VClF₂ [P4₂/mnm] was studied in DFT-r2SCAN, where its density ρ equals 3.47 g/cm3, its energy relative to competing phases equals 38 meV atom⁻¹ and its atomisation energy per atom equals 4.63 eV atom⁻¹. TmIr₄Ga₂B [P2/m] was studied in DFT-r2SCAN, where its density ρ equals 15.97 g/cm3, its energy relative to competing phases equals 104 meV atom⁻¹ and its DOS(EF) equals 0.17 per eV per atom. Within r²SCAN+U, FeAl₃O₆ [R3̄] is found to have a density ρ of 4.32 g/cm3 and an energy relative to competing phases of 28 meV atom⁻¹. Within r²SCAN+rVV10, B₂O₃ [Cmcm] is found to have a density ρ of 2.44 g/cm3 and an atomisation energy per atom of 6.77 eV atom⁻¹. As measured, B2O3 (amorphous) has a density of 1.81 g/cm³ (quenched glass). As measured, B2O3 (phase not stated) has a cohesive energy of 748.81 kcal/mol, or 6.4943 eV per atom (single crystal, 0 K). Within DFT-r2SCAN, Ni₂GaOF₅ [I4₁md] is found to have a density ρ of 5.08 g/cm3, an energy relative to competing phases of 54 meV atom⁻¹ and an atomisation energy per atom of 4.42 eV atom⁻¹. Within DFT-r2SCAN, PaIr₂Ga [Pmma] is found to have a density ρ of 15.23 g/cm3, an energy relative to competing phases of 93 meV atom⁻¹, an atomisation energy per atom of 6.63 eV atom⁻¹ and a DOS(EF) of 0.58 per eV per atom. La₂Yb₇As₆ [R3̄] was studied in DFT-PBE, where its density ρ equals 8.01 g/cm3, its energy relative to competing phases equals 73 meV atom⁻¹, its atomisation energy per atom equals 3.66 eV atom⁻¹ and its DOS(EF) equals 0.66 per eV per atom. orthorhombic CaVO₃ was studied in r²SCAN+U, where its density ρ equals 4.28 g/cm3 and its energy relative to competing phases equals -7 meV atom⁻¹. Experimentally, it has a density of 4.291 g/cm³ (perovskite type, X-ray cell volume). Within PBE+D3, HgGaCl₄ [P1̄] is found to have a density ρ of 4.19 g/cm3. Within LAK, LiBeP [P4/nmm] is found to have a density ρ of 1.98 g/cm3 and an energy relative to competing phases of -119 meV atom⁻¹. In the lab, it shows a density of 1.98 g/cm³ (anti-PbFCl type). Within DFT-r2SCAN, In₂SiS₄ [I4̄] is found to have a density ρ of 3.54 g/cm3, an energy relative to competing phases of 82 meV atom⁻¹ and an atomisation energy per atom of 3.69 eV atom⁻¹. Within r²SCAN+rVV10, Pd₂IBrCl₂ [P1] is found to have a density ρ of 5.37 g/cm3, an energy relative to competing phases of 28 meV atom⁻¹ and an atomisation energy per atom of 2.91 eV atom⁻¹. M'-YTaO4 [P2/c] was studied in DFT-r2SCAN, where its density ρ equals 7.53 g/cm3, its energy relative to competing phases equals -67 meV atom⁻¹ and its atomisation energy per atom equals 7.47 eV atom⁻¹. In the lab, YTaO4 (M' monoclinic, P2/c) shows a density of 7.55 g/cm³ (lightly doped phosphor). Within DFT-r2SCAN, CsRu(AsO₄)₂ [C2/m] is found to have a density ρ of 4.28 g/cm3 and an atomisation energy per atom of 4.31 eV atom⁻¹. PaAl8 [I4/mmm] was studied in DFT-r2SCAN, where its density ρ equals 4.66 g/cm3, its energy relative to competing phases equals 94 meV atom⁻¹, its atomisation energy per atom equals 3.93 eV atom⁻¹ and its DOS(EF) equals 0.68 per eV per atom. Within DFT-PBE, Sc₅NiSi₄ [Cmcm] is found to have a density ρ of 3.64 g/cm3, an energy relative to competing phases of 61 meV atom⁻¹, an atomisation energy per atom of 5.13 eV atom⁻¹ and a DOS(EF) of 0.86 per eV per atom. Within DFT-r2SCAN, K₂BaHfO₄ [P2/c] is found to have a density ρ of 5.51 g/cm3, an energy relative to competing phases of 46 meV atom⁻¹ and an atomisation energy per atom of 5.41 eV atom⁻¹. CsScTi₂O₆ [C2/m] was studied in r²SCAN+rVV10, where its density ρ equals 4.13 g/cm3, its energy relative to competing phases equals -13 meV atom⁻¹ and its atomisation energy per atom equals 6.55 eV atom⁻¹. NaLuO₂ [C2/m] was studied in DFT-r2SCAN, where its density ρ equals 7.48 g/cm3, its energy relative to competing phases equals 5 meV atom⁻¹ and its atomisation energy per atom equals 5.83 eV atom⁻¹. Within DFT-HSE06, LiCaBi [F4̄3m] is found to have a density ρ of 4.51 g/cm3. Within r²SCAN+rVV10, Mg₃ZnS₃Br₂ [P3m1] (spin polarisation off) is found to have a density ρ of 3.49 g/cm3 and an atomisation energy per atom of 3.60 eV atom⁻¹. Within r²SCAN+rVV10, Nd(OH)₃·2H₂O [Pnma] is found to have a density ρ of 3.32 g/cm3 and an energy relative to competing phases of 55 meV atom⁻¹. EuNbO₄ [I4₁/amd] was studied in DFT-r2SCAN, where its density ρ equals 5.63 g/cm3, its energy relative to competing phases equals 128 meV atom⁻¹ and its atomisation energy per atom equals 6.36 eV atom⁻¹. Within DFT-r2SCAN, HfZrOs₄ [P3̄m1] is found to have a density ρ of 17.16 g/cm3, an energy relative to competing phases of 43 meV atom⁻¹, an atomisation energy per atom of 7.85 eV atom⁻¹ and a DOS(EF) of 0.82 per eV per atom.